DFT results

At the DFT-r2SCAN level, Kurrol's salt (sodium metaphosphate) in No. 14 shows a dNN(P–O) of 1.48 angstrom and a dNN(Na–O) of 2.26 angstrom.
According to DFT-r2SCAN, Rb3NaPb2F9 in No. 164 has a dNN(Na–F) of 2.26 angstrom, a dNN(Pb–F) of 2.26 angstrom and a dNN(Rb–F) of 3.04 angstrom.
According to r2SCAN+rVV10, Na3Ba2SrBiSb2 in No. 38 has a dNN(Na–Bi) of 3.21 angstrom, a dNN(Na–Sb) of 3.22 angstrom, a dNN(Sr–Bi) of 3.48 angstrom and a dNN(Ba–Sb) of 3.58 angstrom.
According to DFT-r2SCAN, Rb2CuBrF6 in No. 139 has a dNN(Cu–F) of 1.78 angstrom, a dNN(Br–F) of 1.96 angstrom and a dNN(Rb–F) of 3.19 angstrom.
According to DFT-r2SCAN, BaLaCdTaO6 in No. 8 has a dNN(Ta–O) of 1.94 angstrom, a dNN(Cd–O) of 2.27 angstrom, a dNN(La–O) of 2.41 angstrom and a dNN(Ba–O) of 2.57 angstrom.
According to DFT-r2SCAN, ScRuCuZn in No. 47 has a dNN(Cu–Zn) of 2.64 angstrom and a dNN(Sc–Ru) of 2.64 angstrom.
At the DFT-r2SCAN level, PrCoGe2 in Cmcm shows a dNN(Co–Ge) of 2.29 angstrom and a dNN(Pr–Ge) of 3.16 angstrom.
At the DFT-r2SCAN level, Ti2Te3 in No. 12 shows a dNN(Ti–Te) of 2.76 angstrom.
At the DFT-r2SCAN level, MgSbF5 in P21/c shows a dNN(Mg–F) of 1.96 angstrom and a dNN(Sb–F) of 2.01 angstrom.
At the DFT-r2SCAN level, SrCu3Al2 in No. 63 shows a dNN(Cu–Al) of 2.49 angstrom, a minimum Cu–Cu interatomic distance of 2.52 angstrom and a dNN(Sr–Cu) of 3.17 angstrom.
According to DFT-r2SCAN, Ca2Rh3Pt in No. 166 has a minimum Rh–Rh interatomic distance of 2.65 angstrom, a dNN(Rh–Pt) of 2.67 angstrom and a dNN(Ca–Pt) of 3.11 angstrom.
According to DFT-r2SCAN, RbLiSO4 in P21/c has a dNN(S–O) of 1.48 angstrom, a dNN(Li–O) of 1.91 angstrom and a dNN(Rb–O) of 2.88 angstrom.